Relaxed structures from a DFT study of Cp adsorbed on Co/Si-terminated CoSi(100) precovered with 15.4 Si per nm²

They can include metastable forms and reference structures, such as a clean host or a free molecule. Learned potentials proposed many of the starting structures, and made any amorphous part.

A slab (C5Co48H5Si66), relaxed in rev-vdW-DF2 with the first 48 atoms held:
124
Lattice="12.4992 0 0 -3.1248 9.3744 0 0 0 25" pbc="T T F"
Co 0 2.219 6
Co 6.25 2.219 6
Co 3.125 5.344 6
Co 9.374 5.344 6
Co 0 8.469 6
Co 6.25 8.469 6
Si 0.983 0 6.055
Si 7.232 0 6.055
Si 4.107 3.125 6.055
Si 10.357 3.125 6.055
Si 0.983 6.25 6.055
Si 7.232 6.25 6.055
Si 4.687 0.58 6.874
Si 10.937 0.58 6.874
Co 2.468 1.562 6.929
Co 8.718 1.562 6.929
Si 1.562 3.704 6.874
Si 7.812 3.704 6.874
Co -0.657 4.687 6.929
Co 5.593 4.687 6.929
Si -1.562 6.829 6.874
Si 4.687 6.829 6.874
Co 2.468 7.812 6.929
Co 8.718 7.812 6.929
Co 4.687 2.468 8.21
Co 10.937 2.468 8.21
Co 1.562 5.593 8.21
Co 7.812 5.593 8.21
Co -1.562 8.718 8.21
Co 4.687 8.718 8.21
Si 0.58 1.562 8.264
Si 6.829 1.562 8.264
Si 3.704 4.687 8.264
Si 9.954 4.687 8.264
Si 0.58 7.812 8.264
Si 6.829 7.812 8.264
Co 5.344 0 9.139
Co 11.594 0 9.139
Si 3.125 0.983 9.084
Si 9.374 0.983 9.084
Co 2.219 3.125 9.139
Co 8.469 3.125 9.139
Si 0 4.107 9.084
Si 6.25 4.107 9.084
Co -0.906 6.25 9.139
Co 5.344 6.25 9.139
Si 3.125 7.232 9.084
Si 9.374 7.232 9.084
Co 0.007 2.21 10.444
Co 6.252 2.205 10.423
Co 3.123 5.338 10.436
Co 9.368 5.334 10.434
Co -0.009 8.456 10.436
Co 6.265 8.474 10.422
Si 0.983 0.006 10.499
Si 7.242 0.017 10.457
Si 4.113 3.123 10.47
Si 10.365 3.12 10.5
Si 0.975 6.246 10.475
Si 7.24 6.26 10.491
Si 4.686 0.559 11.267
Si 10.95 0.608 11.316
Co 8.745 1.57 11.337
Si 1.587 3.675 11.298
Si 7.804 3.716 11.278
Co -0.643 4.671 11.344
Co 5.61 4.703 11.328
Si -1.573 6.83 11.277
Si 4.705 6.836 11.275
Co 2.446 7.827 11.342
Co 8.72 7.846 11.345
Co 2.479 1.54 11.361
Co 4.715 2.394 12.597
Co 4.729 8.723 12.595
Si 6.824 1.521 12.723
Co 10.984 2.45 12.744
Si 3.743 4.662 12.688
Co 1.58 5.538 12.662
Co 7.791 5.609 12.7
Si 6.852 7.871 12.719
Co -1.546 8.709 12.697
Si 0.623 1.552 12.792
Si 9.935 4.629 12.775
Si 0.568 7.755 12.77
Si 3.129 7.088 13.373
Si 9.359 7.156 13.443
Si 3.224 0.832 13.498
Si 9.329 0.944 13.509
Co 8.392 3.075 13.502
Si 0.07 4.044 13.461
Si 6.27 4.029 13.472
Co -1.012 6.164 13.464
Co 2.33 3.027 13.605
Co 5.292 6.32 13.623
Co 11.546 0.015 13.721
Co 2.254 9.191 13.812
Si 4.403 8.735 14.823
Si 4.586 3.018 14.888
Si 1.885 5.525 15.049
Si 7.247 6.438 15.014
Si -2.072 9.262 15.033
Si 11.414 2.932 15.252
Si 8.45 4.477 15.312
Si 4.186 5.273 15.412
Si -0.824 7.295 15.422
Si 10.709 5.173 15.499
Si 5.897 1.186 15.642
Si 8.156 2.094 15.644
Si 1.464 7.818 15.569
Si 10.313 0.899 15.776
Si 2.582 1.592 15.78
Si 1.143 3.406 15.787
Si 8.458 8.293 16.029
Si 5.338 7.094 16.335
C 5.071 0.636 17.285
C 3.611 1.166 17.449
C 1.787 8.477 17.376
H 2.668 7.971 17.803
H 3.585 2.141 17.962
H 5.66 1.006 18.145
C 0.516 8.296 18.148
C 2.922 0.064 18.187
H 1.93 0.17 18.629
H 0.197 7.339 18.566

A slab (C5Co48H5Si66), relaxed in rev-vdW-DF2 with the first 48 atoms held:
124
Lattice="12.4992 0 0 -3.1248 9.3744 0 0 0 25" pbc="T T F"
Co 0 2.219 6
Co 6.25 2.219 6
Co 3.125 5.344 6
Co 9.374 5.344 6
Co 0 8.469 6
Co 6.25 8.469 6
Si 0.983 0 6.055
Si 7.232 0 6.055
Si 4.107 3.125 6.055
Si 10.357 3.125 6.055
Si 0.983 6.25 6.055
Si 7.232 6.25 6.055
Si 4.687 0.58 6.874
Si 10.937 0.58 6.874
Co 2.468 1.562 6.929
Co 8.718 1.562 6.929
Si 1.562 3.704 6.874
Si 7.812 3.704 6.874
Co -0.657 4.687 6.929
Co 5.593 4.687 6.929
Si -1.562 6.829 6.874
Si 4.687 6.829 6.874
Co 2.468 7.812 6.929
Co 8.718 7.812 6.929
Co 4.687 2.468 8.21
Co 10.937 2.468 8.21
Co 1.562 5.593 8.21
Co 7.812 5.593 8.21
Co -1.562 8.718 8.21
Co 4.687 8.718 8.21
Si 0.58 1.562 8.264
Si 6.829 1.562 8.264
Si 3.704 4.687 8.264
Si 9.954 4.687 8.264
Si 0.58 7.812 8.264
Si 6.829 7.812 8.264
Co 5.344 0 9.139
Co 11.594 0 9.139
Si 3.125 0.983 9.084
Si 9.374 0.983 9.084
Co 2.219 3.125 9.139
Co 8.469 3.125 9.139
Si 0 4.107 9.084
Si 6.25 4.107 9.084
Co -0.906 6.25 9.139
Co 5.344 6.25 9.139
Si 3.125 7.232 9.084
Si 9.374 7.232 9.084
Co 0.009 2.214 10.438
Co 6.239 2.202 10.437
Co 3.119 5.341 10.436
Co 9.366 5.332 10.431
Co -0.002 8.459 10.435
Co 6.262 8.469 10.419
Si 0.99 0.009 10.49
Si 7.237 0.01 10.462
Si 4.108 3.115 10.485
Si 10.364 3.119 10.499
Si 0.976 6.253 10.486
Si 7.24 6.255 10.489
Si 4.686 0.56 11.281
Si 10.948 0.602 11.306
Co 2.497 1.537 11.34
Co 8.735 1.562 11.33
Si 1.58 3.698 11.286
Si 7.802 3.712 11.276
Co -0.648 4.681 11.343
Co 5.607 4.69 11.341
Si -1.571 6.832 11.273
Si 4.701 6.822 11.274
Co 8.729 7.844 11.334
Co 2.45 7.826 11.357
Co 4.745 8.695 12.593
Si 6.823 1.502 12.738
Co 4.704 2.377 12.669
Co 10.975 2.438 12.716
Si 3.733 4.65 12.697
Co 1.569 5.576 12.694
Co 7.8 5.606 12.693
Si 6.862 7.848 12.707
Co -1.523 8.715 12.677
Si 0.621 1.563 12.769
Si 9.936 4.626 12.774
Si 0.586 7.772 12.799
Si 0.051 4.041 13.448
Si 3.148 7.084 13.396
Si 9.365 7.166 13.434
Si 3.192 0.866 13.534
Si 9.338 0.934 13.491
Co 2.27 3.055 13.477
Co 8.393 3.074 13.485
Si 6.26 4.005 13.489
Co -1.021 6.176 13.468
Co 5.318 6.252 13.615
Co 11.56 0.005 13.684
Co 2.273 9.186 13.856
Si 4.464 8.701 14.822
Si 4.568 2.796 15.008
Si 7.276 6.409 15.011
Si -2.06 9.323 14.954
Si 1.894 5.613 15.14
Si 8.494 4.462 15.299
Si -0.942 2.982 15.363
Si 4.205 5.139 15.351
Si -0.877 7.308 15.406
Si 10.735 5.168 15.508
Si 8.315 2.09 15.618
Si 1.339 3.348 15.644
Si 1.356 7.962 15.641
Si 10.455 0.918 15.69
Si 6.167 1.123 15.728
Si 2.69 1.474 15.957
Si 8.515 8.269 15.999
Si 5.334 6.986 16.27
C 1.405 8.908 17.33
C 5.775 0.433 17.489
C 3.346 0.533 17.57
H 3.538 9.265 17.854
H 2.453 0.038 17.987
H 1.372 8.162 18.149
C 5.306 1.538 18.389
C 3.962 1.578 18.449
H 5.984 2.242 18.874
H 3.374 2.329 18.979

A slab (C5Co48H5Si66), relaxed in rev-vdW-DF2 with the first 48 atoms held:
124
Lattice="12.4992 0 0 -3.1248 9.3744 0 0 0 25" pbc="T T F"
Co 0 2.219 6
Co 6.25 2.219 6
Co 3.125 5.344 6
Co 9.374 5.344 6
Co 0 8.469 6
Co 6.25 8.469 6
Si 0.983 0 6.055
Si 7.232 0 6.055
Si 4.107 3.125 6.055
Si 10.357 3.125 6.055
Si 0.983 6.25 6.055
Si 7.232 6.25 6.055
Si 4.687 0.58 6.874
Si 10.937 0.58 6.874
Co 2.468 1.562 6.929
Co 8.718 1.562 6.929
Si 1.562 3.704 6.874
Si 7.812 3.704 6.874
Co -0.657 4.687 6.929
Co 5.593 4.687 6.929
Si -1.562 6.829 6.874
Si 4.687 6.829 6.874
Co 2.468 7.812 6.929
Co 8.718 7.812 6.929
Co 4.687 2.468 8.21
Co 10.937 2.468 8.21
Co 1.562 5.593 8.21
Co 7.812 5.593 8.21
Co -1.562 8.718 8.21
Co 4.687 8.718 8.21
Si 0.58 1.562 8.264
Si 6.829 1.562 8.264
Si 3.704 4.687 8.264
Si 9.954 4.687 8.264
Si 0.58 7.812 8.264
Si 6.829 7.812 8.264
Co 5.344 0 9.139
Co 11.594 0 9.139
Si 3.125 0.983 9.084
Si 9.374 0.983 9.084
Co 2.219 3.125 9.139
Co 8.469 3.125 9.139
Si 0 4.107 9.084
Si 6.25 4.107 9.084
Co -0.906 6.25 9.139
Co 5.344 6.25 9.139
Si 3.125 7.232 9.084
Si 9.374 7.232 9.084
Co 0.013 2.219 10.436
Co 6.244 2.212 10.422
Co 3.131 5.331 10.443
Co -0.004 8.461 10.425
Co 6.261 8.457 10.428
Si 0.989 0.013 10.48
Si 4.107 3.134 10.479
Si 10.363 3.133 10.475
Co 9.376 5.337 10.451
Si 0.985 6.259 10.465
Si 7.241 6.251 10.489
Si 4.113 9.367 10.469
Si 4.677 0.588 11.265
Si 10.951 0.581 11.281
Co 8.729 1.548 11.333
Si 1.565 3.703 11.297
Si 7.812 3.703 11.282
Co 5.621 4.7 11.345
Si -1.562 6.842 11.285
Si 4.704 6.813 11.29
Co 2.485 7.808 11.316
Co 2.458 1.578 11.395
Co -0.67 4.717 11.369
Co 8.736 7.827 11.359
Co 10.991 2.431 12.641
Co 4.667 2.474 12.639
Co 1.572 5.575 12.639
Si 6.818 1.517 12.706
Si 3.75 4.682 12.733
Co 7.824 5.582 12.701
Si 0.586 7.797 12.728
Si 6.854 7.81 12.714
Co 4.717 8.637 12.65
Co -1.556 8.671 12.672
Si 0.617 1.538 12.78
Si 9.943 4.652 12.769
Co 2.197 9.357 13.437
Si 3.174 0.868 13.517
Si 9.346 0.89 13.451
Co 8.418 3.025 13.482
Si 6.276 3.984 13.481
Si -0.008 4.091 13.467
Si 3.077 7.176 13.472
Si 9.35 7.16 13.489
Co 11.5 0.01 13.646
Co 2.182 3.16 13.726
Co 5.382 6.221 13.682
Co -0.959 6.298 13.837
Si 11.52 2.169 14.911
Si 2.035 5.266 14.913
Si 4.467 2.869 14.988
Si 4.78 8.245 14.979
Si -1.437 8.444 14.981
Si 7.563 6.077 15.054
Si 6.001 1.139 15.357
Si 8.796 4.112 15.463
Si -1.416 4.663 15.476
Si 4.328 5.17 15.482
Si 8.271 1.836 15.584
Si 2.384 8.287 15.614
Si 10.241 0.389 15.781
Si 1.082 2.794 15.793
Si 0.444 6.867 15.761
Si 8.805 8.078 15.784
Si 2.803 1.229 15.899
Si 5.795 6.708 16.492
C -0.597 4.77 17.223
C 0.571 3.744 17.434
C 0.025 6.164 17.512
H -1.402 4.554 17.95
H 0.233 2.888 18.05
C 1.625 4.545 18.132
H -0.65 6.837 18.064
C 1.313 5.851 18.209
H 2.547 4.099 18.512
H 1.946 6.62 18.657

A slab (C5Co48H5Si66), relaxed in rev-vdW-DF2 with the first 48 atoms held:
124
Lattice="12.4992 0 0 -3.1248 9.3744 0 0 0 25" pbc="T T F"
Co 0 2.219 6
Co 6.25 2.219 6
Co 3.125 5.344 6
Co 9.374 5.344 6
Co 0 8.469 6
Co 6.25 8.469 6
Si 0.983 0 6.055
Si 7.232 0 6.055
Si 4.107 3.125 6.055
Si 10.357 3.125 6.055
Si 0.983 6.25 6.055
Si 7.232 6.25 6.055
Si 4.687 0.58 6.874
Si 10.937 0.58 6.874
Co 2.468 1.562 6.929
Co 8.718 1.562 6.929
Si 1.562 3.704 6.874
Si 7.812 3.704 6.874
Co -0.657 4.687 6.929
Co 5.593 4.687 6.929
Si -1.562 6.829 6.874
Si 4.687 6.829 6.874
Co 2.468 7.812 6.929
Co 8.718 7.812 6.929
Co 4.687 2.468 8.21
Co 10.937 2.468 8.21
Co 1.562 5.593 8.21
Co 7.812 5.593 8.21
Co -1.562 8.718 8.21
Co 4.687 8.718 8.21
Si 0.58 1.562 8.264
Si 6.829 1.562 8.264
Si 3.704 4.687 8.264
Si 9.954 4.687 8.264
Si 0.58 7.812 8.264
Si 6.829 7.812 8.264
Co 5.344 0 9.139
Co 11.594 0 9.139
Si 3.125 0.983 9.084
Si 9.374 0.983 9.084
Co 2.219 3.125 9.139
Co 8.469 3.125 9.139
Si 0 4.107 9.084
Si 6.25 4.107 9.084
Co -0.906 6.25 9.139
Co 5.344 6.25 9.139
Si 3.125 7.232 9.084
Si 9.374 7.232 9.084
Co -0.004 2.199 10.44
Co 6.239 2.195 10.438
Co 3.124 5.338 10.418
Co 9.381 5.333 10.421
Co -0.004 8.466 10.44
Co 6.264 8.478 10.432
Si 0.977 -0.001 10.5
Si 7.243 0.008 10.481
Si 4.112 3.115 10.47
Si 10.364 3.11 10.497
Si 0.983 6.264 10.467
Si 7.245 6.273 10.474
Si 4.689 0.569 11.288
Si 10.938 0.594 11.329
Si 1.576 3.678 11.278
Si 7.807 3.702 11.271
Co -0.629 4.68 11.325
Co 5.617 4.698 11.306
Si -1.568 6.829 11.284
Si 4.709 6.839 11.266
Co 2.48 1.549 11.363
Co 8.728 1.573 11.365
Co 2.461 7.832 11.351
Co 8.707 7.833 11.366
Si 3.725 4.644 12.649
Co 1.604 5.548 12.629
Co 7.838 5.562 12.637
Co 4.746 8.702 12.649
Si 6.816 1.535 12.742
Co 4.688 2.416 12.668
Co 10.952 2.465 12.745
Si 9.973 4.634 12.723
Co -1.551 8.698 12.677
Si 0.597 1.553 12.765
Si 0.59 7.78 12.779
Si 6.867 7.816 12.825
Si 6.223 4.041 13.446
Si 0.065 4.055 13.426
Si 3.173 7.112 13.396
Si 3.174 0.852 13.491
Si 9.341 0.95 13.532
Co -0.953 6.187 13.473
Co 5.33 6.191 13.521
Si 9.367 7.129 13.481
Co 2.26 3.043 13.597
Co 8.346 3.143 13.583
Co 11.569 0.003 13.687
Co 2.23 9.243 13.843
Si 4.392 8.921 14.858
Si 4.481 2.906 15.002
Si 8.339 4.972 14.966
Si 1.928 5.51 14.967
Si -2.017 9.244 15.002
Si 11.284 3.093 15.216
Si 4.242 5.266 15.365
Si 6.744 6.635 15.416
Si -0.668 7.328 15.444
Si 10.623 5.332 15.516
Si 8.246 2.064 15.627
Si 1.652 7.822 15.627
Si 1.041 3.494 15.715
Si 10.44 0.962 15.759
Si 5.961 1.203 15.754
Si 2.476 1.722 15.797
Si 8.441 8.285 15.92
Si 4.757 7.226 16.529
C 2.268 8.297 17.419
C 5.562 0.467 17.506
H 4.62 0.964 17.802
C 3.607 7.731 18.01
H 1.446 7.976 18.088
C 6.672 0.663 18.491
H 3.447 6.82 18.61
C 4.174 8.883 18.776
H 6.949 1.643 18.881
H 5.045 8.784 19.426

A slab (Co48Si66), relaxed in rev-vdW-DF2 with the first 48 atoms held:
114
Lattice="12.4992 0 0 -3.1248 9.3744 0 0 0 25" pbc="T T F"
Co 0 2.219 6
Co 6.25 2.219 6
Co 3.125 5.344 6
Co 9.374 5.344 6
Co 0 8.469 6
Co 6.25 8.469 6
Si 0.983 0 6.055
Si 7.232 0 6.055
Si 4.107 3.125 6.055
Si 10.357 3.125 6.055
Si 0.983 6.25 6.055
Si 7.232 6.25 6.055
Si 4.687 0.58 6.874
Si 10.937 0.58 6.874
Co 2.468 1.562 6.929
Co 8.718 1.562 6.929
Si 1.562 3.704 6.874
Si 7.812 3.704 6.874
Co -0.657 4.687 6.929
Co 5.593 4.687 6.929
Si -1.562 6.829 6.874
Si 4.687 6.829 6.874
Co 2.468 7.812 6.929
Co 8.718 7.812 6.929
Co 4.687 2.468 8.21
Co 10.937 2.468 8.21
Co 1.562 5.593 8.21
Co 7.812 5.593 8.21
Co -1.562 8.718 8.21
Co 4.687 8.718 8.21
Si 0.58 1.562 8.264
Si 6.829 1.562 8.264
Si 3.704 4.687 8.264
Si 9.954 4.687 8.264
Si 0.58 7.812 8.264
Si 6.829 7.812 8.264
Co 5.344 0 9.139
Co 11.594 0 9.139
Si 3.125 0.983 9.084
Si 9.374 0.983 9.084
Co 2.219 3.125 9.139
Co 8.469 3.125 9.139
Si 0 4.107 9.084
Si 6.25 4.107 9.084
Co -0.906 6.25 9.139
Co 5.344 6.25 9.139
Si 3.125 7.232 9.084
Si 9.374 7.232 9.084
Co -0.001 2.211 10.438
Co 6.247 2.21 10.43
Co 3.126 5.333 10.433
Co 9.368 5.33 10.438
Co -0.005 8.46 10.428
Co 6.268 8.467 10.419
Si 0.984 0.007 10.488
Si 7.243 0.014 10.452
Si 4.112 3.124 10.474
Si 10.362 3.12 10.505
Si 0.979 6.248 10.471
Si 7.243 6.251 10.494
Si 4.691 0.567 11.28
Si 10.951 0.599 11.312
Co 8.737 1.569 11.34
Si 1.579 3.684 11.289
Si 7.808 3.715 11.289
Co 5.613 4.697 11.341
Si -1.569 6.827 11.281
Si 4.703 6.819 11.271
Co 2.456 7.817 11.326
Co 8.726 7.83 11.348
Co 2.478 1.557 11.354
Co -0.652 4.686 11.351
Co 4.708 2.427 12.645
Co 4.743 8.692 12.58
Si 6.825 1.529 12.715
Co 10.967 2.451 12.741
Si 3.733 4.653 12.71
Co 1.586 5.542 12.658
Co 7.811 5.595 12.719
Si 6.859 7.84 12.716
Co -1.542 8.701 12.661
Si 0.605 1.558 12.769
Si 9.941 4.629 12.797
Si 0.579 7.767 12.764
Si 0.05 4.044 13.445
Si 3.121 7.125 13.383
Si 3.176 0.864 13.464
Si 9.341 0.927 13.496
Si 6.248 4.023 13.491
Co -0.976 6.189 13.512
Si 9.378 7.157 13.466
Co 2.267 3.055 13.603
Co 8.368 3.064 13.551
Co 5.291 6.26 13.632
Co 2.233 9.271 13.608
Co 8.444 9.363 13.675
Si 4.454 8.757 14.8
Si 4.526 2.769 14.98
Si 1.983 5.514 15.018
Si 7.241 6.421 15.024
Si -1.966 9.226 14.972
Si 11.356 3.015 15.261
Si 8.444 4.46 15.342
Si 4.272 5.117 15.404
Si 10.694 5.261 15.55
Si -0.597 7.314 15.467
Si 1.778 8.05 15.589
Si 10.457 0.864 15.689
Si 8.228 1.976 15.668
Si 1.096 3.457 15.702
Si 5.907 0.91 15.754
Si 2.512 1.669 15.816
Si 8.564 8.24 15.981
Si 5.305 7.053 16.28
